Formula & Symmetry & Theory & Formation energy [eV per atom] \\
\hline
Ti2Si & Pnma & r²SCAN & -0.6 \\
AgMgS₂O₈ & P1̄ & r²SCAN & -1.5 \\
ZnMgNa₂Sb₂ & Ibam & r²SCAN+rVV10 & -0.5 \\
IrPt2Sn4 & R-3m & r²SCAN & -0.4 \\
NiMn2Fe3(PO4)6 & P1 & r²SCAN+U & -2.1 \\
VRhIr2 & Cmcm & r²SCAN & -0.5 \\
Ga₃Ir₄MnY₂ & P4̄m2 & r²SCAN & -0.8 \\
FePS & Pmn2₁ & r²SCAN & -0.5 \\
C₈H₁₈N₂O₄ & P1̄ & r²SCAN+rVV10 & -0.4 \\
Cr₃K₂Cl₂F₆ & P2₁/c & r²SCAN+U & -2.6 \\
Fe2Pd3Cu & P4/mmm & r²SCAN & -0.1 \\
Zn₃CuPd₄ & I4/mmm & r²SCAN & -0.5 \\
K₂Ge₂Se₅ & P2₁/m & r²SCAN+rVV10 & -0.8 \\
Ca2LaCo4Ga2 & C2/m & r²SCAN & -0.2 \\
Zn₂Pt₉Rh & P4/mmm & r²SCAN & -0.3 \\
AlFe₂La & R3m & r²SCAN & 0.0 \\
K2CuNbS4 & Fddd & r²SCAN+rVV10 & -1.2 \\
BiLa₂Rb₃Se₆ & C2/m & r²SCAN+rVV10 & -1.7 \\
PuIn₂CsCl₆ & P1 & r²SCAN+rVV10 & -1.8 \\
Cu₂BaCs₂H₆ & C2/m & r²SCAN & -0.2 \\
Rb2LaAtO6 & R-3m & r²SCAN & -1.6 \\
Cs5InPb8 & R-3m & r²SCAN & -0.3 \\
UMnCsTe₃ & Cmcm & r²SCAN+rVV10 & -1.1 \\
Sr₂Cs₃F₇ & I4/mmm & r²SCAN & -3.5 \\
Pb₂CuAs₂O₈ & C2/m & r²SCAN & -1.3 \\
Ca3Pd4Bi8 & Pbam & r²SCAN+rVV10 & -0.6 \\
AuRuLa₂ & P2/m & r²SCAN & -0.5 \\
Ag₅Ru₂La₄ & P2/m & r²SCAN & -0.2 \\
Ca2Pd5Zn5 & Pmmm & r²SCAN & -0.6 \\
ZrPuF₆ & Fm3̄m & r²SCAN & -3.8 \\
PtRaAsO₆ & P312 & r²SCAN & -1.5 \\
Zn₂IrBa & Cmcm & r²SCAN & -0.3 \\